Calculated properties

r²SCAN run on Ge7LaRh2 in Cmmm finished: magnetic moment per atom = 0.00 μ_B/atom
PBE run on YAu2Sn in Fm-3m finished: formation energy per atom = -0.70 eV/atom
PBEsol, with HSE06's band energies run on half-Heusler LiPZn, carriers: holes finished: hole mobility along the highest-mobility axis (full matrix elements) = 160 cm2/V·s, weighted hole mobility μ(m*_DOS/me)^(3/2) = 150 cm2/V·s, momentum scattering time of holes = 39 fs, fraction of hole resistivity due to acoustic-phonon scattering = 20 %, m*_DOS,h (HSE06 bands) = 0.95 m0
r²SCAN run on Be2H2Th in Pmna finished: crystallographic density Dx = 7.44 g/cc, energy above the convex hull of competing phases = 88 meV per atom, atomisation energy per atom = 3.95 eV/atom, D(EF) = 0.13 per eV per atom
HSE06 run on orthorhombic CaCl2 in Pnnm finished: theoretical minimum direct band gap = 7.03 eV; vs experiment: band gap 10.5 eV (single crystal, XPS and quantum yield)
r²SCAN+rVV10 run on AgAuS in Cmme finished: crystallographic density Dx = 8.34 g/cc, atomisation energy per atom = 3.40 eV/atom; vs experiment: AgAuS (petrovskaite): density 9.44 g/cm³ (X-ray density)
r²SCAN run on BLiO6Si2 in P21 finished: magnetic moment per atom = 0.00 μ_B/atom
r²SCAN+rVV10 run on BaThAsTe in R3m finished: solar absorption efficiency of a flat surface = 68 %, −Re(ε)/Im(ε) at a wavelength of 800 nm = 0.00
HSE06 run on BiF5Tl2 in Amm2 finished: theoretical band gap = 3.70 eV
r²SCAN+rVV10 run on As2N3O10Y5 in C2/m finished: min. optical phonon freq. = 39 cm-1, highest Γ-point phonon frequency including LO–TO splitting = 2243 cm-1, total hyperbolic bandwidth = 482 cm-1, lowest polar phonon frequency = 99 cm-1
r²SCAN run on YCH in C2/m finished: r2SCAN logarithmically averaged phonon energy ħω_log = 31.2 meV, clean-limit London penetration depth (r2SCAN) = 69 nm, clean-limit coherence length (r2SCAN) = 311 nm, r2SCAN superconducting gap anisotropy on the Fermi surface = 60 %, λ⟨ω²⟩ (r2SCAN) = 1660 meV², depairing current density Jd of the defect-free crystal = 7 MA/cm²
r²SCAN+D4 run on BrClLi2 in R-3m finished: atomic volume = 18.4 Å³ per atom